Computed values

Task: estimate the DFT (LDA) result for a neutral Y-site vacancy (VY) in Y3SiF5 [P-62m] (27-atom cell, μi = μi(pure element)) (remark: doubtful: it includes the strain energy of another functional's geometry).
Answer: defect formation energy 2.11 eV

Q: What does DFT-PBEsol give for a neutral Fe-site vacancy (VFe) (site 1 of 2) in Fe6GaBi [P-6m2] (24-atom cell, μi = μi(pure element))?
A: The defect formation energy is 0.69 eV.

Task: estimate the DFT-PBE result for neutral antisite Lu on the In sublattice (LuIn) in LuAu2In [Fm-3m] (32-atom cell, μi = μi(pure element)).
Answer: defect formation energy -0.91 eV

Q: What does DFT-PBEsol give for a neutral Ti-on-Ge antisite in Mg2TiGeO6 [R3] (40-atom cell, from the pure elements)?
A: The defect formation energy is -4.26 eV.

Task: estimate the DFT-PBE result for a neutral S vacancy (site 2 of 2) in Ga2Se2S [P1] (30-atom cell, from the pure elements).
Answer: defect formation energy 2.58 eV

Q: What does PET-OMat-S (machine-learned potential) give for a neutral Ni-site vacancy (VNi) in L12 FeNi3 [Pm-3m] (in the nickel-rich limit, using a cell of 32 atoms)?
A: The defect formation energy is 1.76 eV.

Q: What does SevenNet-0 (machine-learned potential) give for neutral antisite Ti on the Si sublattice (TiSi) (site 1 of 2) in TiSiC2 [P3m1] (32-atom cell, μi = μi(pure element))?
A: The defect formation energy is 0.35 eV.

Task: estimate the MACE-MPA-0 (machine-learned potential) result for neutral antisite As on the P sublattice (AsP) (site 2 of 2) in ordered AlP0.5As0.25Sb0.25 [P1] (32-atom cell, μi = μi(pure element)).
Answer: defect formation energy 0.19 eV